DFT results

LC-ωPBE-D3(BJ)/SMD//B3LYP-D4 gives the aqueous oxidation of the Si-Si bond of SiH-Si at a corner of a ten-atom cage cut from silicon and capped with H, as on a (111) face (a cluster model of silicon) by peracetic acid (3 further explicit waters, etchant at 1 mol/L, one-step oxidation) (remark: this method missed its lab check) a Gibbs energy of the reactant complex relative to the separated reactants (25 °C) of 19.5 kJ/mol, a Gibbs energy of the transition state relative to the separated reactants (2 Si-O bonds form, Si-Si breaks, O-O breaks and H transfer, 25 °C) of 142.5 kJ/mol and a Gibbs energy of the product complex relative to the separated reactants (25 °C) of -435.9 kJ/mol. ωB97M-V/C-PCM//B3LYP-D4 gives the Si–Ge bond-breaking reaction of the SiGe model cluster Si(GeH<sub>3</sub>)(OH)<sub>2</sub>-GeH<sub>3</sub> with HF and HCl in water (3 further explicit waters, etchant at 1 mol/L, its parts already together, associative path) (remark: this method missed its lab check) a Gibbs energy of the reactant complex relative to the separated reactants (25 °C) of 19.3 kJ/mol, a Gibbs energy of the first transition state relative to the separated reactants (Si-F forms and H transfer, 25 °C) of 73.5 kJ/mol, a Gibbs energy of the first intermediate relative to the separated reactants (adduct, 25 °C) of 66.2 kJ/mol, a Gibbs energy of the second transition state relative to the separated reactants (Si-Ge breaks, 25 °C) of 82.1 kJ/mol, a Gibbs energy of the second intermediate relative to the separated reactants (with the bond broken and a new group on the center, 25 °C) of 68.9 kJ/mol and a Gibbs energy of the product complex relative to the separated reactants (25 °C) of -93.3 kJ/mol.